First-principles data

Crystal & Symmetry & Functional & Result & experimental value \\
\hline
Y$_2$Ca$_4$Se$_7$ & P$\bar{1}$ & DFT (r2SCAN) & mass per unit volume 4.14 g cm⁻³; energy above the lowest-energy combination of other phases 12 meV atom⁻¹; E$_{coh}$ 4.90 eV per atom & - \\
NaSiCN$_3$ & Pca2$_1$ & DFT (r2SCAN) & mass per unit volume 2.28 g cm⁻³; energy above the lowest-energy combination of other phases 18 meV atom⁻¹; E$_{coh}$ 5.34 eV per atom & - \\
InSrGeH & P3m1 & r2SCAN+rVV10 & mass per unit volume 5.32 g cm⁻³; E$_{coh}$ 3.26 eV per atom & - \\
AcPdBi & P63/mmc & DFT (r2SCAN) & mass per unit volume 10.43 g cm⁻³; energy above the lowest-energy combination of other phases 6 meV atom⁻¹; E$_{coh}$ 4.33 eV per atom; electronic density of states at the Fermi level N(E$_F$) 0.08 per eV per atom & - \\
Ti3Ta2Ga2C4 & R-3m & DFT (r2SCAN) & mass per unit volume 8.27 g cm⁻³; energy above the lowest-energy combination of other phases 25 meV atom⁻¹; E$_{coh}$ 6.79 eV per atom; electronic density of states at the Fermi level N(E$_F$) 0.43 per eV per atom & - \\
RuCaSi & Pnma & DFT (r2SCAN) & mass per unit volume 5.27 g cm⁻³; energy above the lowest-energy combination of other phases 148 meV atom⁻¹; E$_{coh}$ 4.92 eV per atom; electronic density of states at the Fermi level N(E$_F$) 0.51 per eV per atom & - \\
RhSrGe & Pnma & DFT (r2SCAN) & mass per unit volume 7.02 g cm⁻³; energy above the lowest-energy combination of other phases 109 meV atom⁻¹; E$_{coh}$ 4.35 eV per atom; electronic density of states at the Fermi level N(E$_F$) 0.54 per eV per atom & - \\
YBr2F & P63/mmc & r2SCAN+rVV10 & mass per unit volume 4.69 g cm⁻³; energy above the lowest-energy combination of other phases -10 meV atom⁻¹; E$_{coh}$ 4.99 eV per atom & - \\
AlScGe & Cmcm & DFT (r2SCAN) & mass per unit volume 4.48 g cm⁻³; energy above the lowest-energy combination of other phases -25 meV atom⁻¹; E$_{coh}$ 4.47 eV per atom; electronic density of states at the Fermi level N(E$_F$) 0.31 per eV per atom & - \\
HfPt3 & P63/mmc & DFT (r2SCAN) & mass per unit volume 19.70 g cm⁻³; E$_{coh}$ 6.97 eV per atom; electronic density of states at the Fermi level N(E$_F$) 0.151 per eV per atom & - \\
InPt & P2$_1$3 & DFT (r2SCAN) & mass per unit volume 14.32 g cm⁻³; E$_{coh}$ 4.57 eV per atom; electronic density of states at the Fermi level N(E$_F$) 0.277 per eV per atom & - \\
Al$_2$CuPt$_4$Co & P4/mmm & DFT (r2SCAN) & mass per unit volume 14.41 g cm⁻³; energy above the lowest-energy combination of other phases 23 meV atom⁻¹; E$_{coh}$ 5.51 eV per atom; electronic density of states at the Fermi level N(E$_F$) 0.32 per eV per atom & - \\
ZnO$_2$ & Pa$\bar{3}$ & r2SCAN+rVV10 & mass per unit volume 5.65 g cm⁻³; energy above the lowest-energy combination of other phases 185 meV atom⁻¹; E$_{coh}$ 3.41 eV per atom & density = 5.6 g/cm³ (cubic, X-ray density, Z = 4) \\
chalcopyrite InAgS$_2$ & - & DFT (r2SCAN) & mass per unit volume 4.83 g cm⁻³; energy above the lowest-energy combination of other phases -31 meV atom⁻¹; E$_{coh}$ 3.37 eV per atom & density = 4.97 g/cm³ (chalcopyrite) \\
WVSi$_4$ & F222 & DFT (r2SCAN) & mass per unit volume 7.36 g cm⁻³; energy above the lowest-energy combination of other phases 75 meV atom⁻¹; E$_{coh}$ 5.53 eV per atom; electronic density of states at the Fermi level N(E$_F$) 0.35 per eV per atom & - \\
Rh$_2$CeSi$_2$ & I4/mmm & DFT (PBE) & mass per unit volume 7.88 g cm⁻³; energy above the lowest-energy combination of other phases -62 meV atom⁻¹; E$_{coh}$ 6.05 eV per atom; electronic density of states at the Fermi level N(E$_F$) 1.08 per eV per atom & - \\